First-principles data

BLYP gives tetragonal Sr₂FeO₂F₂ (I4/mmm) an average DOS within approximately ±0.2 eV of the Fermi level of 0.347 states/eV per atom, a spin polarisation of the electronic states near the Fermi level of -76.72 % and a largest local magnetic moment (spin contribution) of 2.904 Bohr magnetons.

MS0 predicts that triclinic TiAuCl₆ (P1̄) (constrained to the ZrAuCl₆ lattice) has an average DOS within approximately ±0.2 eV of the Fermi level of 0.129 states/eV per atom, a spin polarisation of the electronic states near the Fermi level of 3.07 % and a largest local magnetic moment (spin contribution) of 0.374 Bohr magnetons.

PBEsol+SOC predicts that orthorhombic Zr₂Nb₂CoIrSi₄ (C222) has an average DOS within approximately ±0.2 eV of the Fermi level of 0.901 states/eV per atom, a largest local magnetic moment (spin contribution) of 0.922 Bohr magnetons and a maximum absolute site-resolved orbital moment m_orb of 0.075 Bohr magnetons.

PBEsol+SOC gives hexagonal LaPtGa (P6₃/mmc) an average DOS within approximately ±0.2 eV of the Fermi level of 0.717 states/eV per atom.

HSE12s predicts that TaNbP2 (Pmm2) (-1.5% biaxial strain in the (010) plane) has an average DOS within approximately ±0.2 eV of the Fermi level of 0.077 states/eV per atom, an energy relative to the unstrained structure of 8.367 meV per atom and an average in-plane stress (tensile positive) of -5.888 GPa.

DFT (LDA) gives tetragonal Pd₅Ag (P4/mmm) an average DOS within approximately ±0.2 eV of the Fermi level of 1.753 states/eV per atom.

WC gives monoclinic Ta₂VFeCo₂ (C2/m) an average DOS within approximately ±0.2 eV of the Fermi level of 1.144 states/eV per atom.

DFT-PBEsol predicts that monoclinic FeNi₂Te₄ (C2/m) (external pressure of 5 GPa) (remark: doubtful: the average over energy may be far from the value at the Fermi level itself, and can even change the other way) has an average DOS within approximately ±0.2 eV of the Fermi level of 0.780 states/eV per atom.

DFT-r2SCAN gives hexagonal V₃N (P6₃22) an average DOS within approximately ±0.2 eV of the Fermi level of 1.109 states/eV per atom.

DFT-PBEsol predicts that cubic Cu₃AsS₄ (P4̄3m) ((001)-plane biaxial strain: +2.4%) has an average DOS within approximately ±0.2 eV of the Fermi level of 0.345 states/eV per atom, an energy relative to the unstrained structure of 5.318 meV per atom and an average in-plane stress (tensile positive) of 1.962 GPa.

DFT-PBEsol predicts that monoclinic Nb₂Ti₂CN₃ (P2/m) has an average DOS within approximately ±0.2 eV of the Fermi level of 0.450 states/eV per atom, a shear modulus (VRH average) of 158.3 GPa, a Hill-averaged Young's modulus of 405.6 GPa, a νH of 0.281, a longitudinal wave velocity of the polycrystalline aggregate of 8.657 km/s and a speed of sound (shear waves, polycrystal) of 4.779 km/s.

DFT (LDA) gives tetragonal Co₂NbSi₂ (I4/mmm) an average DOS within approximately ±0.2 eV of the Fermi level of 0.485 states/eV per atom.

rSCAN gives orthorhombic MgAuZn (Imma) an average DOS within approximately ±0.2 eV of the Fermi level of 0.240 states/eV per atom.

rSCAN gives trigonal Ag₂CuAl₃ (P3̄m1) (constrained to the Pd₂CuAl₃ lattice) an average DOS within approximately ±0.2 eV of the Fermi level of 0.312 states/eV per atom.

LAK predicts that orthorhombic distrontium cuprate (Immm) (+2.4% biaxial strain in (001), no Poisson relaxation) has an average DOS within approximately ±0.2 eV of the Fermi level of 0.116 states/eV per atom.

r2SCAN+rVV10+SOC predicts that orthorhombic cobalt monogermanide (Pnma) has an average DOS within approximately ±0.2 eV of the Fermi level of 0.750 states/eV per atom.

HISS+SOC gives cubic CdRuPdIn (F4̄3m) an average DOS within approximately ±0.2 eV of the Fermi level of 0.313 states/eV per atom and a mean carrier speed at the Fermi energy of 7.150 10⁵ m/s.

r2SCAN+SOC gives hexagonal RuGe (P6/mmm) (constrained to the FeGe lattice) an average DOS within approximately ±0.2 eV of the Fermi level of 0.654 states/eV per atom, a largest local magnetic moment (spin contribution) of 0.854 Bohr magnetons and a maximum absolute site-resolved orbital moment m_orb of 0.042 Bohr magnetons.

DFT-PBEsol predicts that tetragonal InSn (I4₁/amd) has an average DOS within approximately ±0.2 eV of the Fermi level of 0.484 states/eV per atom, a mean carrier speed at the Fermi energy of 11.86 10⁵ m/s, an orientationally averaged unscreened plasma frequency of 9.514 eV, a bare in-plane plasma frequency ωp,ab of 9.169 eV, a c-axis Drude plasma frequency of 10.17 eV and a direction-averaged ρλ of 7.596 10⁻¹⁶ Ω m².

HSE12s gives Hf₂CSn MAX phase (P6₃/mmc) (+6.75% [11̄00]/[0001] shear strain) an average DOS within approximately ±0.2 eV of the Fermi level of 0.306 states/eV per atom, an energy relative to the unstrained structure of 25.95 meV per atom and a shear stress of 6.889 GPa.

r2SCAN+SOC gives orthorhombic Cu₂PtAl₃ (Cmmm) an average DOS within approximately ±0.2 eV of the Fermi level of 0.252 states/eV per atom.

DFT-PBEsol predicts that cubic TiMoNbIr (F4̄3m) has an average DOS within approximately ±0.2 eV of the Fermi level of 0.645 states/eV per atom, a mean carrier speed at the Fermi energy of 3.050 10⁵ m/s, a shear modulus (VRH average) of 104.6 GPa, a Hill-averaged Young's modulus of 274.1 GPa, an elastic stiffness constant C11 of 415.8 GPa and an elastic stiffness constant C12 of 154.6 GPa.

DFT-PBEsol gives tetragonal SrZrPd₂ (P4/mmm) an average DOS within approximately ±0.2 eV of the Fermi level of 0.653 states/eV per atom.

LDA (VWN) gives tetragonal LaSc₂Si₃ (P4/mmm) an average DOS within approximately ±0.2 eV of the Fermi level of 0.866 states/eV per atom.